Task: estimate the r2SCAN result for monoclinic AlNbO4 [C2/m] (+1% biaxial strain in the (001) plane).
Answer: theoretical bandgap energy 4.0 eV

Task: estimate the HSE06 result for orthorhombic GaAl2BP4 [Pmm2, No. 25] (under 3 GPa pressure).
Answer: theoretical bandgap energy 1.6 eV